With DFT-LDA, we obtain for scheelite-type yttrium arsenate a hole mass (harmonic mean over directions) of 1.729 m_e, a shear modulus (Hill average) of 81.01 GPa, a Young's modulus (Hill average) of 210.1 GPa, an elastic constant C11 of 293.6 GPa and an elastic constant C12 of 141.4 GPa.

With WC, we obtain for GeSiS2Se2 (#5) a hole mass (harmonic mean over directions) of 1.174 m_e.